Crystal; Space group; Case; Method; Remark; Result
ZrCpCl2 adsorbed on Al-terminated D023-ZrAl3(110); -; -; r2SCAN+rVV10//rev-vdW-DF2; the same calculation in rev-vdW-DF2 missed its lab check; formation energy (against Zr(s), CH4(g), HCl(g) and H2(g)) 0.41 eV
RhCl3 adsorbed on Rh(111) precovered with 7.9 NH per nm²; -; 1.01 nm² cell; rev-vdW-DF2; "this method missed its lab check on clean surfaces; an adsorbed state may be short-lived; it may split as it lands"; change in adsorption energy from the clean surface (positive if weaker) 1.12 eV
bixbyite Y2O3; -; aluminum on the yttrium site paired with aluminum on the yttrium site, charge +1, spin 1/2, on the Y site with 6 O at a mean 2.28 Å and the Y site with 6 O at a mean 2.28 Å, about C1 symmetry, nucleus: Al with 4 O at 1.82 to 1.88 Å, part of the defect, 3.02 Å from the atom with the most spin; DD-PBE0 on HSE06 geometries; a lower, rearranged state exists; "quadrupole coupling eQVzz/h of ²⁷Al -5.23 MHz; net spin on the atom (in its Voronoi cell) -0.004 electrons"
HfZrO4; Pc; aluminum on the zirconium site paired with aluminum on the zirconium site, polar orthorhombic phase, Hf and Zr in alternate (001) planes, charge -1, spin 1/2, about C1 symmetry, nucleus: O with 1 Al at 1.87 Å and 1 Hf at 2.21 Å, with the most spin; r2SCAN on HSE06 geometries; this charge is never the stable one; "quadrupole coupling eQVzz/h of ¹⁷O -11.3 MHz; net spin on the atom (in its Voronoi cell) 0.701 electrons"